Simulation summary

Q: What does r²SCAN give for O interstitial in amorphous In-Ga-Zn-O (In:Ga:Zn = 2:1:3) (charge -1, with O bonded to Zn at 1.96 Å, Ga at 2.01 Å, Zn at 2.07 Å, Zn at 2.37 Å) (remark: a learned potential made the glass; a lower form of another sort isn't counted)?
A: The net charge on that O (Bader partitioning) is -1.06 e.

Task: estimate the r²SCAN result for a-In-Ga-O (In:Ga = 1:5) containing an O_i defect (charge q = -1, O bound to two Ga atoms at 1.91 and 2.01 Å and one In atom at 2.15 Å) (remark: a learned potential made the glass).
Answer: net charge on that O (Bader partitioning) -1.07 e

Q: What does r²SCAN give for a-InGaZnO₄:O_i (charge -1, with O bonded to Ga at 1.93 Å, Zn at 1.99 Å, Ga at 2.02 Å) (remark: a learned potential made the glass)?
A: The net charge on that O (Bader partitioning) is -1.00 e.